DFT results

ωB97X-D3(BJ) run on transition state of the gas-phase silylation Ti(CH3)2Cp2 + SiH4 → Ti(SiH3)(CH3)2Cp + CpH, reaction path with 2S+1 = 1 finished: d(H–C) of the forming bond = 1.19 angstrom, BO_Mayer(H–C) of the forming bond = 0.69
DD-r2SCAN run on C [Fd-3m], Al on C's site next to a vacancy of C, net spin 1 μB at charge 0 and 2 μB at charge -1 (remark: such barriers missed their lab check, and real ones can be far lower) finished: activation barrier for capture of a hole at charge -1, Marcus model = 1.98 eV
r2SCAN+rVV10 run on one Ne atom on free-standing monolayer 1H-WS2 with a vacancy of one W and three of its S neighbours (cut from the upper face), in its physisorption well on the way out below (remark: the defect has reconstructed, with an atom moved to another site) finished: z coordinate above the sheet's mid-plane = -3.42 angstrom, in-plane radial distance r from the defect center = 1.81 angstrom, Bader charge on Ne = -0.02 e, shortest guest–sheet Ne–W distance = 3.81 angstrom, shortest guest–sheet Ne–S distance = 3.56 angstrom, maximum displacement of the membrane atoms = 0.01 angstrom
ωB97M-V//r2SCAN+rVV10 run on NO adsorbed on hydroxylated monoclinic HfO2(-111), with 2.3 terminal OH, 2.3 bridging OH and 2.3 H2O per nm², not dissociated, surface concentration 0.76E14 cm-2 (remark: not checked against measurements) finished: E_ads (negative for stable adsorption) = -0.37 eV
r2SCAN+rVV10 run on alpha-quartz SiO2(0001) carrying 9.7 geminal silanols per square nanometre, band of the antisymmetric Si-O stretch of O bonded to two Si (one mode per cell) at the reacting site after the step O-H* + SiMe3(NMe2) → O-SiMe3* + HNMe2, cell area 1.4 nm² (remark: not checked against measurements; the product may have lower forms) finished: IR band intensity per simulation cell (electric field along the surface normal) = 220 km/mol
HISS run on a Si dangling bond (backed by three N) with added NH2 near the interface of Si3N4 on the polar faces of GaN, 5.1 Å into the amorphous Si3N4 from interface 2, the N face, (000-1), of GaN against Si3N4 (remark: one site in one model; the site was built around H, so may be tight; a lower structure may be missing; not checked against measurements) finished: energy of the passivation reaction with N2 and H2 molecules as atom reservoirs, Fermi level at the mid-gap of GaN, exothermic < 0 = -3.03 eV, reaction energy of passivation by NH3 with 1/2 H2 released (negative if exothermic), EF at mid-gap of GaN = -1.80 eV
HSE06 run on monoclinic (P21/c) Hf0.5Zr0.5O2 with Sr on 3.12% of the cation sites, compensating vacancies on 1.56% of the O sites and uncompensated vacancies on 3.12% of the O sites, stress-free, one quasi-random Zr16Hf15SrO61 cell (remark: not checked against measurements) finished: mean static k value at fixed strain = 18.5, mean optical dielectric constant = 4.73, smallest principal component of the clamped static dielectric tensor = 15.6, middle eigenvalue of the static dielectric tensor at fixed strain = 19.2, largest principal static dielectric constant at fixed strain = 20.6
rev-vdW-DF2 run on adsorbed TaCl5 on Al-terminated Al3Ta(110) carrying 17.9 pre-adsorbed Ta per nm², surface cell area 1.4 nm² (remark: an adsorbed state may be short-lived; it may split as it lands) finished: Bader charge on the adsorbate (net) = -1.89 e, adsorbate-induced work function change = 0.63 eV, maximum harmonic vibrational wavenumber of the adsorbate = 298 1/cm
r2SCAN+rVV10 on r2SCAN geometries run on Si(110) surface capped with one H per outermost atom and then modified by adding HCl at an areal density of 1.6 nm⁻², recoil ejection of Cl from the surface, outward normal impulse on an outermost chlorine atom bound to 1 surface silicon atom, 1.25 nm² simulation cell at 0 K (remark: the same calculation in r2SCAN missed its lab check on differences between elements' cohesive energies) finished: unrelaxed removal energy of neutral Cl (all atoms fixed) = 4.56 eV
TASK run on near-interfacial V_O center in the SiO2 (amorphous)/β-Ga2O3(010) stack, z = 1.5 Å into a-SiO2 (z = 0 at interface 1), bonding neighbors: 2 Si (remark: one site in one model; a metastable level in HSE06; includes a wider rearrangement of the stack; the same calculation in HSE06 missed its lab check) finished: (+2/+1) defect level above EV of β-Ga2O3 = 2.27 eV
RPBE run on Mo grain-boundary diffusion in the (10-11)[1-210] symmetric tilt GB of HCP Ru (remark: the same calculation in r2SCAN missed its lab check) finished: substitutional Mo energy relative to the most stable Mo site there = 0.00 eV, energy of the Mo_Ru–V_Ru pair relative to the most stable Mo state there = 1.89 eV
ωB97M-V//ωB97X-D3(BJ) run on gas-phase dissociative electron attachment e⁻ + B(NH2)(NHtBu)2 → B(NH2)(NHtBu)⁻ + NHtBu (remark: not checked against measurements) finished: 0 K thermochemical limit for the reaction = 4.89 eV
HSE06 ΔSCF on r2SCAN geometries run on amorphous In-Ga-O with In:Ga = 2:1, Ga atom (with a share of the trapped electrons; neighbours O at 1.82, 1.86, 1.92 and 1.94 Å; nearest metal In at 3.01 Å; 1.99 Å from the defect) at an O vacancy (charge 0; the missing O was bonded to 1 In and 2 Ga; nearest metals Ga at 1.7 Å, Ga at 2.0 Å, In at 2.4 Å, In at 2.9 Å and Ga at 3.7 Å) (remark: not checked against measurements; a learned potential made the glass; it may ionize in a larger cell) finished: Ga 2p XPS binding energy shift vs. the mean over Ga atoms in the defect-free film = -0.10 eV
RPBE on r2SCAN geometries run on interstitial Y in amorphous Ru80P20, relaxed from the largest voids, site-averaged (remark: the same calculation in r2SCAN missed its lab check; a learned potential made the glass; some hops end in hardly any well; single hops understate the barrier to diffusion) finished: minimum migration energy for one hop = 1.85 eV
r2SCAN+rVV10 run on dimer-reconstructed Ge(100)-(2×1) surface, each dimer atom capped by one H, after uptake of 0.8 HCl nm⁻², 1.28 nm² surface cell (remark: a rebuilt layer, which a real surface needn't reach; this method missed its lab check on level shifts) finished: shift of the vacuum level from the unmodified surface, relative to the potential deep in the slab = 0.30 eV
PBE0-D3(BJ)//ωB97X-D3(BJ) run on gas-phase reaction Mo(CH2CHCH2)Cp(CO)2 + SiH(CH3)3 → MoHCp(CO)2 + Si(CH2CHCH2)(CH3)3 (remark: not checked against measurements) finished: enthalpy change from reactants to products at 298 K = 143.6 kJ mol⁻¹